Computed values

InGaSe₂, two-dimensional (2D) nanosheet, bilayer, parallel stacking, Se over Se by r2SCAN+D3(BJ) (remark: doubtful) → electron affinity 4.56 eV
SnSSe, two-dimensional (2D) nanosheet, bilayer, one layer rotated by 180°, Se directly above S by rev-vdW-DF2 (remark: doubtful) → electron affinity 5.95 eV
MoSeTe, two-dimensional (2D) nanosheet, bilayer, parallel stacking, Te over Mo by PBE+D3(BJ) (remark: doubtful) → electron affinity 4.75 eV
InS, sheet, two layers, turned 180°, S over a hollow by HSE06 → electron affinity 4.40 eV
SbGaSe₂S, two-dimensional (2D) nanosheet, bilayer, parallel stacking, Se over S by PBE+D3 (remark: doubtful) → electron affinity 4.84 eV
Bi2Te3, sheet, two layers, turned 180°, Te over Te by HSE06 → electron affinity 4.21 eV
SnS₂, two-dimensional (2D) nanosheet, parallel-stacked bilayer with S directly above non-interfacial S by revPBE+D3 → electron affinity 5.15 eV
MoTe₂, two-dimensional (2D) nanosheet by r2SCAN+rVV10 → electron affinity 3.91 eV
BiInSeTe₂, two-dimensional (2D) nanosheet, bilayer, one layer rotated by 180°, Te directly above In by LDA (remark: doubtful) → electron affinity 5.43 eV
Bi₂Se₃, two-dimensional (2D) nanosheet, bilayer, parallel stacking, Se over Se by PBE+D3(BJ) → electron affinity 4.99 eV
VPO₃, two-dimensional (2D) nanosheet, parallel-stacked bilayer with O directly above non-interfacial O by HSE06 (remark: doubtful: the cells may be in different spin or electronic states, so their differences needn't come from the stated change) → electron affinity 3.23 eV
WSSe, two-dimensional (2D) nanosheet by PBE+D3(BJ) (remark: doubtful) → electron affinity 3.97 eV
WS₂, two-dimensional (2D) nanosheet, bilayer, 180° twist, S on top of S by r2SCAN → electron affinity 3.97 eV
Sb₂SSeTe, two-dimensional (2D) nanosheet, bilayer, one layer rotated by 180°, Te directly above Sb by PBE+D3 (remark: doubtful) → electron affinity 5.50 eV
WSeTe, two-dimensional (2D) nanosheet, bilayer, one layer rotated by 180°, Se directly above Te by HSE03 (remark: doubtful) → electron affinity 3.20 eV
BSb, sheet, two layers, parallel, Sb over B by LDA+SOC (remark: doubtful) → electron affinity 4.69 eV
InGaS₂, two-dimensional (2D) nanosheet, bilayer, one layer rotated by 180°, S at the hollow site by r2SCAN+D4 (remark: doubtful) → electron affinity 4.71 eV
Sb2Se3, sheet, two layers, parallel, Se over Sb by PBE+D3(BJ) → electron affinity 4.85 eV
MnBi₂Te₄, two-dimensional (2D) nanosheet, bilayer, parallel stacking, Te over Te by PBE+D3(BJ) → electron affinity 4.05 eV
PtSe2, sheet, two layers, parallel, Se over Se by HSE06 → electron affinity 4.41 eV
BiSbSeTe₂, two-dimensional (2D) nanosheet, bilayer, one layer rotated by 180°, Te directly above Se by HSE06@PBE (remark: doubtful) → electron affinity 4.91 eV
GeSc₂Se₂Te₂, two-dimensional (2D) nanosheet, bilayer, 180° twist, Se on top of Se by rev-vdW-DF2 (remark: doubtful) → electron affinity 5.36 eV
BiSbSe₃, two-dimensional (2D) nanosheet, double layer, interlayer rotation 180°, Se over a subsurface Se site by vdW-DF-C09 (remark: doubtful) → electron affinity 4.93 eV
Bi₂S₃, two-dimensional (2D) nanosheet, bilayer, parallel stacking, S over S by HSE06@PBE → electron affinity 5.09 eV